DFT results

DFT (LDA) run on hafnium zirconium nitride Hf3ZrN4 (R-3m, rhombohedral) (remark: doubtful: it includes the strain energy of another functional's geometry) finished: ΔHf = -2.39 eV per atom
MS2 run on magnesium cadmium zinc telluride MgCd2ZnTe4 (Cm, monoclinic) (remark: doubtful: it includes the strain energy of another functional's geometry) finished: ΔHf = -0.51 eV per atom
DFT-PBE run on barium lead tin oxide BaPbSn2O6 (Pmm2, orthorhombic) finished: ΔHf = -1.76 eV per atom
DFT-PBEsol run on PbSiGe2 (P3m1, trigonal) finished: density of states within about 0.2 eV of the Fermi energy = 0.144 states/eV per atom, mean magnitude of the group velocity on the Fermi surface = 4.098 10⁵ m/s
DFT-PBE run on strontium copper iron oxide SrCuFeO3 (Amm2, orthorhombic), (010) surface, slab thickness = 3.9 Å finished: calculated E_gap = 0.00 eV
r2SCAN+rVV10 run on 6R-TaS2 (R3m, rhombohedral) finished: cell length a = 3.344 Å, lattice parameter c = 35.88 Å [experiment: a = 3.34 Å (6R)]
DFT-PBEsol run on In2Ge2O7 (Fd-3m, cubic), Sn atom occupying an In lattice site (Sn_{In}), 1 out of 8 finished: calculated widest band gap in the vicinity of the Fermi level = 0.928 eV, calculated energy separation between the highest filled and lowest empty states = 0.000 eV [experiment: undoped In2Ge2O7 (C2/m): band gap = 4.43 eV]
DFT (LDA) run on chalcopyrite CdSiAs2 finished: atomic volume = 23.2 Å^3/atom
MACE-MPA-0 (machine-learned potential) run on WTe2MoO12 (P4/mmm) finished: elastic stiffness constant C44 = 66.21 GPa, maximum zone-centre vibrational frequency of the computational cell = 874.3 cm⁻¹, polycrystalline Poisson's ratio ν (Hill average) = 0.236, longitudinal acoustic velocity (polycrystalline average) = 7.732 km/s, polycrystalline transverse sound velocity = 4.546 km/s, θD^el = 621.1 K
DFT-PBEsol run on intermetallic RuRh (C2, monoclinic) finished: cell length a = 8.076 Å, cell length b = 4.662 Å, lattice parameter c = 5.043 Å, calculated density = 12.63 g cm⁻³, mean nearest-neighbor separation = 2.634 Å, interaxial angle β in the conventional cell = 122.1 °
DFT (LDA) run on Ti3Pb (P63/mmc), (0001) surface, 4.7 Å film (remark: doubtful: it includes the strain energy of another functional's geometry) finished: γ_surf = 1.67 J m-2
AM05 run on scandium niobium carbide ScNbC2 (R-3m, rhombohedral), (10-10) surface, slab thickness = 3.7 Å (remark: doubtful: it includes the strain energy of another functional's geometry) finished: γ_surf = 2.92 J m-2
r2SCAN+D4 run on Cd2PCl (R3m, rhombohedral), (11-20) surface, slab thickness = 4.3 Å finished: electron affinity = 3.62 eV
DFT-PBE run on tantalum titanium silicide TaTi3Si4 (Pmmm, orthorhombic), Hf atom occupying a Ti lattice site (Hf_{Ti}) (site 2 of 3), 8.33% Hf-doped finished: density of states within about 0.4 eV of the Fermi energy = 0.602 states/eV per atom
PBE+D3(BJ) run on Sn2TeSSe2 (P2/m, monoclinic) finished: cell length a = 6.702 Å, cell length b = 3.869 Å, lattice parameter c = 12.09 Å, calculated density = 5.879 g cm⁻³, mean nearest-neighbor separation = 2.719 Å, interaxial angle β in the conventional cell = 90.79 °
HSE06@PBE run on Ga3Al2P2As3 (Imm2, orthorhombic), (100) surface, slab thickness = 8.0 Å finished: ionization potential = 5.70 eV